Simulation summary

PBE run on GaAlO3(100) (space group No. 31), 10.7 Å thick film (remark: doubtful: the cells may differ in a second way, such as a distortion that only some of them made, so their differences needn't come from the stated change) finished: ionization potential = 6.82 eV
PET-MAD-S 1.6+D3(BJ) (machine-learned potential) run on Zn3CdCl6Br2 (space group No. 156) finished: bulk elastic modulus = 26 GPa
PBEsol run on Fe5Ni3 (space group C222), under +2% of biaxial strain in the (001) plane ({110} on the underlying cubic axes) finished: unit-cell parameter a = 5.027 Å, b = 7.319 Å, length of lattice vector c = 4.874 Å
TPSS run on HfTiSn2S8 (space group P1), Bi substituting for Sn (site 2 of 2), 1 in 4 finished: electronic DOS in a window of about ±0.4 eV centered on the Fermi energy = 0.169 states/eV per atom
PBE run on ZrCl3 (space group No. 193), Ti atom occupying a Zr lattice site (Ti_Zr), 25% Ti-doped (remark: doubtful) finished: electronic DOS in a window of about ±0.4 eV centered on the Fermi energy = 0.293 states/eV per atom, spin polarisation in the vicinity of the Fermi level = 47.92 %, net μ_spin per cell = 0.660 Bohr magnetons, largest atomic spin magnetic moment = 0.528 Bohr magnetons
PBE run on rock-salt ZnO (space group Fm-3m), (110) surface, 9.1 Å film finished: ionization potential = 5.14 eV; vs measured: ZnO (P63mc): ionisation energy = 7.92 eV
LDA run on Co4GeSi3 (space group R3), neutral Ge vacancy, 32-atom cell (remark: doubtful: the moment doesn't fit the electron count, so bands are partly filled on this k-mesh) finished: computed E_LUMO − E_HOMO = 0.000 eV
PBE+D3(BJ) run on ordered GaTe0.25Se0.75 (space group No. 156) finished: unit-cell parameter a = 3.859 Å, length of lattice vector c = 16.05 Å
MACE-MPA-0 (machine-learned potential) run on Sn6Ge3Si5 (space group No. 8) finished: bulk elastic modulus = 56 GPa
PBE run on vacancy-ordered double perovskite Cs2SnCl6(111), 6.2 Å thick film finished: electron affinity = 4.03 eV
PBE run on Zn2LaCAs (space group No. 99) finished: average volume per atom = 19.4 Å^3/atom
SCAN run on Mg2AsI (space group No. 156) (remark: doubtful: it includes the strain energy of another functional's geometry) finished: formation energy = -0.93 eV atom⁻¹